| formula | space group | system | method | remark | result |
|---|---|---|---|---|---|
| Nb₂V₂CN₃ | Imm2 | neutral Nb-on-vanadium antisite (Nb_V), 32-atom cell, from the pure elements | DFT (r2SCAN) | - | defect formation energy 0.06 eV |
| In₂AlP₂As(112̄0) surface | P3m1 | 8.3 Å film | DFT (PBE) | - | EA 3.90 eV |
| MnP-type PdSi | Pnma | Sb substituting for Si, 1 in 16 | DFT (r2SCAN) | - | DOS within ~0.4 eV of EF 0.285 states/eV per atom |
| WSeTe | P6₃mc | 2D form, 1 layer | DFT (LDA) | - | theoretical energy band gap 1.31 eV |
| TiNbGe₄ | F222 | - | DFT (r2SCAN) | - | DOS within ~0.4 eV of EF 0.338 states/eV per atom |
| YSn₃(111) surface | Pm3̄m | 10.6 Å film | r2SCAN+rVV10 | - | theoretical energy band gap 0.00 eV |
| MoSeTe | P3̄m1 | 2D form, 1 layer | rev-vdW-DF2 | - | mh* (harmonic average over directions) 0.852 m_0 |
| BiSb₃Se₂Te₄ | Cm | - | PET-MAD-S 1.6+D3(BJ) (machine-learned potential) | - | softest optical mode frequency at q = 0 (negative if unstable) 40.98 1/cm |
| PbTiO2S | P4mm | neutral S vacancy, 30-atom cell | DFT (PBE) | - | average displacement of first-nearest-neighbor atoms away from the defect site 0.201 Å; displacement d_max of the most displaced host atom 0.201 Å |
| In₃GaAl₂N₆ | P3m1 | neutral N monovacancy (V_N) (next to 4 Al), 36-atom cell, from the pure elements | PET-OMat-S (machine-learned potential) | - | defect formation energy 4.02 eV |
| HfPtSe₂Te₂ | Pm | - | optB88-vdW | - | DOS within ~0.2 eV of EF 0.143 states/eV per atom |
| Ti₄VN₅(001) surface | Immm | 22.2 Å film | DFT (r2SCAN) | - | DOS within ~0.2 eV of EF 0.496 states/eV per atom |
| chalcopyrite CdGeAs₂(110) surface | - | 6.3 Å film | DFT (LDA) | doubtful: it includes the strain energy of another functional's geometry | surface energy per unit area 0.68 J/m2 |
| MoSe₂ | - | vanadium substitutional on Mo in a sheet, 25% V | DFT (r2SCAN) | - | E_vac − E_VBM 5.60 eV |
| MoReS4 | Pm | sheet, 1 layer | PBE+D3(BJ) | - | cleavage energy Ecl 0.58 J/m2 |
| PtPdSi | I4̄m2 | Co substitutional on Pd (Co_Pd), 1 in 8 | DFT (PBEsol) | - | substitution energy E_sub 0.37 eV |